NaIn2Br3 (space group Immm, orthorhombic), Imm2 atomic arrangement by EV93 → calculated energy band gap 2.16 eV